First-principles data

Within PBE0, the (Mg<sub>Si</sub>–As<sub>Si</sub>) defect complex in quartz (SiO<sub>2</sub>) [P3<sub>2</sub>21] is found to have a binding energy of the complex ((As<sub>Si</sub>-Mg<sub>Si</sub>)<sup>0</sup> formed from As<sub>Si</sub><sup>+</sup> + Mg<sub>Si</sub><sup>-</sup>, isolated defects minus complex) of 1.75 eV and a binding energy of the complex ((As<sub>Si</sub>-Mg<sub>Si</sub>)<sup>-</sup> formed from As<sub>Si</sub><sup>+</sup> + Mg<sub>Si</sub><sup>2-</sup>, isolated defects minus complex) of 2.66 eV.
A vacancy of Hf next to interstitial H in monoclinic HfO2 [P21/c] was studied in PBE0 (remark: the host may rearrange around v_Hf–H_i(0); the host may rearrange around v_Hf(-1)), where its binding energy of the complex ((V<sub>Hf</sub>-H<sub>i</sub>)<sup>0</sup> formed from V<sub>Hf</sub><sup>-</sup> + H<sub>i</sub><sup>+</sup>, isolated defects minus complex) equals 1.70 eV.
The (La<sub>Zr</sub>–Ca<sub>Zr</sub>) defect complex in monoclinic ZrO<sub>2</sub> [P2<sub>1</sub>/c] was studied in hybrid DFT (HSE06) (remark: the host may rearrange around Ca_Zr–La_Zr(-1); the host may rearrange around Ca_Zr(0)), where its binding energy of the complex ((Ca<sub>Zr</sub>-La<sub>Zr</sub>)<sup>-</sup> formed from Ca<sub>Zr</sub><sup>0</sup> + La<sub>Zr</sub><sup>-</sup>, isolated defects minus complex) equals 0.72 eV.